Task: estimate the r2SCAN result for a dilute Ga solute in ScGe (scandium monogermanide) in Pnma, No. 62.
Answer: enthalpy of solution of Ga -0.27 eV, dissolution energy of gallium at saturation 0.15 eV, relaxation volume of the Ga solute 1.3 Å3 and heat of solution at saturation minus that from the element 0.42 eV

Task: estimate the r2SCAN result for a dilute Ga solute in TcGe2 in C2/m, No. 12.
Answer: enthalpy of solution of Ga 0.24 eV, dissolution energy of gallium at saturation 0.41 eV, relaxation volume of the Ga solute 0.1 Å3 and heat of solution at saturation minus that from the element 0.17 eV

Q: What does r2SCAN give for a dilute Ga solute in HfGe in Fm-3m?
A: The enthalpy of solution of Ga is 0.77 eV, the dissolution energy of gallium at saturation is 1.07 eV, the relaxation volume of the Ga solute is -0.5 Å3 and the heat of solution at saturation minus that from the element is 0.29 eV.

Q: What does r2SCAN give for a dilute Ga solute in ReGe2 in C2/m, No. 12?
A: The enthalpy of solution of Ga is 0.35 eV, the dissolution energy of gallium at saturation is 0.61 eV, the relaxation volume of the Ga solute is 0.4 Å3 and the heat of solution at saturation minus that from the element is 0.25 eV.

Task: estimate the r2SCAN result for a dilute Ga solute in Co3AlSi5 in Imm2, No. 44.
Answer: enthalpy of solution of Ga 0.21 eV, dissolution energy of gallium at saturation 0.21 eV, relaxation volume of the Ga solute 9.0 Å3 and heat of solution at saturation minus that from the element 0.00 eV

Q: What does r2SCAN give for a dilute Ga solute in LuGe (lutetium monogermanide) in P-62m, No. 189?
A: The enthalpy of solution of Ga is 0.67 eV, the dissolution energy of gallium at saturation is 0.90 eV, the relaxation volume of the Ga solute is 2.5 Å3 and the heat of solution at saturation minus that from the element is 0.23 eV.